Simulation summary

| Formula | Symmetry | Case | Functional | Minimum Si–Te interatomic distance in charge state 0 [Å] | off-center distance of the Si dopant, charge state 0 [Å] | Minimum Si–Sb interatomic distance in charge state -2 [Å] | off-center distance of the Si dopant, charge state -2 [Å] |
|---|---|---|---|---|---|---|---|
| BiSbTe₃ | P2/m | Si-on-Te substitution (SiTe), an ordered alloy, on the 2n site with 1 Sb + 2 Bi neighbours at a mean 3.04 Å | DD-RSH-CAM | 2.68 | 0.27 | 2.70 | 0.19 |